DFT results

When a C dangling bond (backed by three Si, a C adatom over a second-layer C) with added H near the interface of SiO2 on the polar faces of 4H-SiC (in a-SiO2 0.4 Å from interface 1, the Si-face 4H-SiC(0001)/a-SiO2 interface) is calculated with TASK (remark: one site in one model; a lower structure may be missing; the defect moves or rebonds away from this site; the same calculation in HSE06 missed its lab check), the thermodynamic transition level ε(+2/0) relative to the 4H-SiC valence band maximum is 0.11 eV.